Simulation summary

rhombohedral Ag2BaGa (R-3m, No. 166)
functional: AM05
calculated band gap: 0.0 eV

cubic AuBa2O6Y (Fm-3m, No. 225)
functional: optPBE-vdW
remark: doubtful
mh* (harmonic average over directions): 2.913 m0

SiGe9 (I-4m2), +1.6% uniaxial strain along [110]
functional: DFT-LDA
atomic volume: 22 A^3/atom

orthorhombic MoN6W2 (C222, No. 21), P = 0.5 GPa
functional: HSE06 hybrid DFT
calculated direct gap Eg,dir: 1.567 eV

tetragonal BaGa2Pt2 (I4/mmm, No. 139), using the BaAu2Ga2 cell parameters
functional: r2SCAN meta-GGA
out-of-plane (c-axis) ρλ product: 33.26 10⁻¹⁶ Ω m²

Sn3Pb5O12 (P1), +1% biaxial strain in the (001) plane
functional: DFT (PBEsol)
remark: without LO-TO splitting
highest optical phonon frequency at Γ: 597 cm-1

tetragonal CdSb2 (I4122, No. 98), +1.5% (110) biaxial strain
functional: r2SCAN meta-GGA
lattice constant a: 8.747 Å
lattice constant c: 5.150 Å
mass density: 6.002 g/cm3
nearest-neighbor distance averaged over all atoms: 2.871 Å
distance from cadmium to the closest atom in its first coordination shell: 2.936 Å
maximum distance from Cd to its first-shell neighbors: 2.953 Å

rhombohedral CdMgMoO6Zn (R3, No. 146)
functional: r2SCAN meta-GGA
atomic volume: 11 A^3/atom

orthorhombic STe2Zn3 (Imm2, No. 44)
functional: r2SCAN meta-GGA
remark: doubtful
mh* (harmonic average over directions): 0.268 m0

rhombohedral PbS2Te2Zn3 (R3m, No. 160)
functional: optB86b-vdW
DOS within ~0.2 eV of EF: 0.213 states/eV per atom

orthorhombic ClNaO2 (Cmcm, No. 63)
functional: r2SCANh
calculated band gap: 3.6 eV

hexagonal CuInLa (P63/mmc, No. 194)
functional: MACE-MPA-0 (machine-learned potential)
remark: without LO-TO splitting
highest optical phonon frequency at Γ: 151 cm-1

tetragonal GeSn3 (P-4m2, No. 115)
functional: GFN1-xTB (tight binding)
atomic volume: 31 A^3/atom

trigonal CoCu2Ni3 (P3m1, No. 156)
functional: r2SCAN meta-GGA
magnetic moment: 0.6 μB per atom

hexagonal LiO2Ta (P63/mmc, No. 194)
functional: RPA@r2SCAN
formation energy per atom: -2.6 eV/atom

tetragonal GaKS2 (I4/mcm, No. 140)
functional: PET-MAD-S 1.6 (machine-learned potential)
formation energy per atom: -1.2 eV/atom

tetragonal In2Zn (I4/mcm, No. 140), using the AgIn2 cell parameters
functional: DFT (PBEsol)
phonon-induced electrical resistivity parallel to the basal plane at 300 K: 10.32 μΩ·cm
c-axis electron-phonon resistivity at 300 K: 10.57 μΩ·cm
electron-phonon coupling parameter: 0.759
electronic mean free path ℓ at 300 K: 8.517 nm

VIr2Rh (P4/mmm)
functional: optB88-vdW
bulk modulus: 300 GPa

orthorhombic Ga5Zr3 (Pmmm, No. 47)
functional: HSE12
DOS within ~0.2 eV of EF: 0.359 states/eV per atom

Si2CGe (I-42d)
functional: DFT (PBEsol)
formation energy per atom: 0.1 eV/atom

tetragonal AgAu2CuSc2 (I4/mmm, No. 139)
functional: DFT-LDA
DOS within ~0.4 eV of EF: 0.347 states/eV per atom

LiSrP (P4/nmm)
functional: GAM
conduction-band effective mass: 0.26 m0

tetragonal AuBaPb3 (I4mm, No. 107)
functional: DFT (PBEsol)
softest optical mode frequency at q = 0 (negative if unstable): 26.77 cm-1

tetragonal PtRu2Ta (I-4m2, No. 119)
functional: HSE06 hybrid DFT
bulk modulus: 311 GPa